formula & symmetry & system & method & remark & result \\
\hline
CH$_3$NCNCH$_3$ adsorbed on the Si-terminated CoSi$_2$(111) surface & - & - & r2SCAN+rVV10//rev-vdW-DF2 & the same calculation in rev-vdW-DF2 missed its lab check & E$_{ads}$ (negative if bound) -2.82 eV; formation energy referenced to gas-phase CH$_4$, NH$_3$ and H$_2$ 3.18 eV \\
periodic (001) heterostructure of alternating SrTiO$_3$ and LaAlO$_3$ perovskite layers & - & 1 cation planes alternating with 1, at zero stress, P4bm space group, pseudo-cubic axes ordered a ≤ b & DFT-LDA & not checked against measurements & unit-cell dimension a 3.784 Å; b-axis length 3.784 Å; unit-cell edge length c 3.834 Å; formula unit volume V$_{fu}$ 54.88 Å^3; average bond angle at the anions bridging octahedra 170.1 ° \\
SiH2(NMe2)2 adsorbed on Si0.5Ge0.5(100)-(2×1), with one H on each dimer atom & - & coverage 0.82 per nm², intact & r2SCAN+rVV10 & one random arrangement of the alloy & net Bader charge of the adsorbate -0.01 e; change in vacuum level on adsorption -0.30 eV \\
m-HfO$_2$ & - & tellurium incorporated on the oxygen sublattice ($\mathrm{Te_{O}}$), most stable geometry for each charge state & DD-r2SCAN & not checked against measurements & relaxation volume of the defect with charge 0 12.6 Å^3; dE_f/dε for biaxial strain in the (001) plane, tension positive, q = 0 -493 meV/%; strain coefficient of the formation energy for uniaxial stress along [100], tension positive, charge state q = 0 -82 meV/% \\
silylated SiO$_2$ (α-cristobalite, (101) face) with 2.4 –OSi(CH₃)₃ and 2.4 residual OH per nm² & - & C atom (bonded to H, O and 2 C) of intact adsorbed AlMe2(OiPr), areal coverage of 0.61 per square nanometer & r2SCAN on r2SCAN+rVV10 geometries & one of several forms of this termination & atoms-in-molecules (AIM) charge on C in the ground state 0.60 e; Bader charge of C with the core hole (hole charge included) -0.54 e; number of electrons gained by the adsorbate on core-hole formation from Bader analysis, which overestimates the charge transfer 0.09 \\
conversion of adsorbed MoO$_2$I$_2$ and adsorbed hydrogen into adsorbed MoO$_2$I and adsorbed HI on Mo(321) & - & - & r2SCAN+rVV10//rev-vdW-DF2 & the same calculation in rev-vdW-DF2 missed its lab check; only an estimate, as no saddle converged; the top lies below the separated reactants or products & transition-state energy relative to the separately adsorbed reactants 2.28 eV \\
TaN(10-11) surface reaction NH$_2$NH* → NH$_2$N* + H* (ε phase, N-terminated slab) & - & - & rev-vdW-DF2 & - & N-H bond length in the transition state (breaking bond) 1.39 Å; abs(ν$_{imag}$) at the TS, rigid slab 1377 cm⁻¹; net Bader charge of the adsorbate at the transition state -0.86 e; E$_{ZPE}$(TS) − E$_{ZPE}$(IS) -0.17 eV \\
interstitial F in a non-crystalline In-Ga-Zn mixed oxide (In:Ga:Zn = 2:1:3 by moles of metal) & - & site of a three-coordinate fluoride anion at charge -1, F bound to two Zn atoms at 2.02 and 2.40 Å and one In at 2.14 Å, Fermi energy at the conduction band edge, with respect to ½F$_2$ & HSE06 hybrid DFT & a learned potential made the glass; not checked against measurements; one site in one model & E^f (q = -1) -3.28 eV \\
surface reaction Si$_2$H$_6$_ads + F_ads → SiH$_3$SiH$_2$_ads + HF_ads on Si-terminated C54-TiSi$_2$(111) & - & - & r2SCAN+rVV10//rev-vdW-DF2 & not checked against measurements & reaction energy with each species adsorbed separately 0.90 eV \\
tetragonal Pd$_2$LaSi$_2$ & I4/mmm, #139 & r2SCAN-optimized geometry & LAK + Boltzmann transport with a constant relaxation time & the same calculation in r2SCAN missed its lab check on Hall coefficients for a constant mean free path & initial slope dρ_H/dB of the ordinary Hall resistivity for B ∥ a at 295 K (negative if electron-like) 1.30 ×10⁻¹⁰ m³/C; initial slope dρ_H/dB of the ordinary Hall resistivity at 295 K for B ∥ c (negative if electron-like) -2.04 ×10⁻¹⁰ m³/C; 295 K ordinary Hall coeff. (low field, avg. over directions, − for electrons, + for holes) 0.186 ×10⁻¹⁰ m³/C \\
gaseous WCl5(SMe2) & - & name: pentachloro(dimethyl sulfide)tungsten & ωB97M-V//ωB97X-D3(BJ) & - & W 5d character of the vertically ionized orbital 63 %; Cl 3p character of the vertically ionized orbital 34 %; rms radius of the hole orbital for vertical ionization 1.8 Å \\
polar orthorhombic (Pca21) HfO$_2$ with Sr on 3.12% of the cation sites and compensating vacancies on 1.56% of the O sites & - & film constrained in plane to the (111) net of the polar phase, biaxially strained by -2%, own lowest-energy orientation, alloy modeled by one Hf$_{31}$SrO$_{63}$ SQS & r2SCAN meta-GGA & not checked against measurements & shortest pseudocubic lattice parameter 5.000 Å; median of the three pseudocubic lattice parameters 5.050 Å; long-axis lattice parameter of the pseudocubic cell 5.213 Å \\
CHCHCCCHCHC(ads) on Ir(211) & - & - & rev-vdW-DF2 & - & net Bader charge of the adsorbate -0.77 e; work function change upon adsorption at one adsorbate per 1.09 nm² -0.72 eV; wavenumber of the stiffest harmonic adsorbate mode 3082 cm⁻¹ \\
amorphous In-Zn-O with In:Zn = 1:5 & - & O atom (bonded to 1 In and 3 Zn; 3.68 Å from the defect) at an O vacancy (charge +2; the missing O was bonded to 4 Zn; nearest metals Zn at 1.7 Å, Zn at 2.1 Å, Zn at 2.9 Å, Zn at 2.9 Å and Zn at 3.0 Å) & HSE06 on r2SCAN geometries & such values missed their lab check; a learned potential made the glass & electric quadrupole coupling constant C_Q of the O-17 nucleus 4.51 MHz \\
TiN(111), with a full layer of O in the places of the next N & - & surface N atom (bonded to 6 Ti; 2.2 Å below the surface's top heavy atom; one of 12 alike) & r2SCAN on r2SCAN+rVV10 geometries & an idealized termination & atoms-in-molecules (AIM) charge on N in the ground state -1.77 e; Bader charge of N with the core hole (hole charge included) -1.49 e \\
rhombohedral GaInZnO$_4$ & R3m, #160 & antimony incorporated on the zinc sublattice ($\mathrm{Sb_{Zn}}$), modeled as ordered, 1 x 10^20 defects per cm^3 of charge +3, ignoring phonon scattering by free carriers, mean over all directions & r2SCAN + T-matrix and Boltzmann transport & this method missed its lab check on dopants that give free carriers; the defect's scattering is probably a little low; the real, disordered material conducts heat much less well & κ$_L$ (300 K, defect IFC perturbation only) 18.7 W m-1 K-1 \\
gas-phase reaction AlH2(NHtBu) → AlH + tBuNH2 & - & - & r2SCAN-D4//PBE0-D3(BJ) & not checked against measurements & molar enthalpy of reaction, Δ_rH_m, at 298 K 233.6 kJ mol⁻¹ \\
Mg and V co-doped wurtzite AlN (4.17% and 2.08% of cation sites, respectively) & - & 0 GPa, Al$_{45}$Mg$_2$VN$_{48}$ quasirandom supercell, single configuration & r2SCAN+rVV10 & - & average AIM (Bader) charge of Al 2.50 e; average AIM (Bader) charge of Mg 1.69 e; average AIM (Bader) charge of V 2.02 e; average AIM (Bader) charge of N -2.46 e \\
the reaction CHCHCHC* → CHCHCH* + C* on Si-terminated tetragonal WSi2(112) & - & - & RPBE//rev-vdW-DF2 & not checked against measurements; the surface itself rearranges & reaction energy with each species adsorbed separately 0.87 eV \\
Cl at the coincidence interface of Ir(111) with Ti(0001) & - & one solute atom per 1.02 nm², matched at 16:13 surface cells, rotated by 13.9°, Ti strained by 2.7% and 2.7% & DFT (PBEsol) & the same calculation in r2SCAN missed its lab check; an idealized interface, with no sites tried inside the Ti; the interface's composition is only metastable; a lower structure may exist; a lower, rearranged form isn't counted; the conductor would break within itself first & Δ(2γ_int) per solute atom in the Rice-Wang model, solute on the Ir fracture surface (negative = embrittling) -3.96 eV \\
NH$_2$/NH-terminated amorphous Si$_3$N$_4$ (4.3 NH$_2$/nm², 4.3 NH/nm²) & - & reaction N-H* + Ru(EtCp)(dmpd) → N-Ru(dmpd)* + EtCpH (Ru(EtCp)(dmpd) = (2,4-dimethylpentadienyl)(ethylcyclopentadienyl)ruthenium) at a full inhibitor layer of acetic acid (bound by AcOH + NH2* → C2H3O2* + NH3; 4.3 per nm²), less one molecule per cell,, cell footprint 1.16 nm² & ωB97M-V//r2SCAN+rVV10 & not checked against measurements; a spectator ligand has slipped on or left its metal; its edge-sharing tetrahedra may be unusually reactive; one patch of a glass that a learned potential made; the slab has a lower form & saddle-point energy relative to the isolated reactants 2.25 eV; barrier height measured from the adsorbed state 3.41 eV; change in transition-state energy on inhibition, inhibited minus uninhibited, most favourable site on each surface 0.81 eV; reaction energy from the separated reactants to the adsorbed products 1.91 eV \\
a vacancy of O at the 180° domain wall on (110) in polar orthorhombic (Pca21) Hf0.5Zr0.5O2 & - & with the tetragonal pattern reversed and the polar layers in register, cations ordered in planes that alternate along c, charge +2, defect at (0.25, 0.75, 0.25) of the non-polar parent's cell, 3-fold O site, one defect per 74 Å² of wall & HSE06 on r2SCAN+rVV10 geometries & not checked against measurements; uncorrected for its images' field, which can attract the wall & defect binding energy at the domain wall, where positive values favour binding 0.926 eV; defect energy offset between the two domains, magnitude 0.002 eV \\
bimolecular gas-phase addition step N$_2$H$_4$ + MoO$_2$F$_2$ → MoO(NH$_2$NH)(OH)F$_2$ & - & - & PBE0-D3(BJ)//ωB97X-D3(BJ) & not checked against measurements & H(products) − H(reactants) at 298 K -58.4 kJ mol⁻¹ \\
Si-terminated TiSi(210) (lattice constants b < c < a) with adsorbed SiH$_4$ & - & - & rev-vdW-DF2 & - & ΔZPE of adsorption 0.05 eV; net Bader charge of the adsorbate -0.50 e; work function change upon adsorption at one adsorbate per 0.97 nm² 0.15 eV; wavenumber of the stiffest harmonic adsorbate mode 2105 cm⁻¹ \\